Computed values

| Formula | Symmetry | Functional | D_calc [g/cm³] | Decomposition energy ΔE_d (compound minus competing phases) [meV per atom] | Atomization energy per atom [eV atom⁻¹] |
|---|---|---|---|---|---|
| Li4WO5 | I4/m | DFT (r2SCAN) | 5.56 | 39 | 5.20 |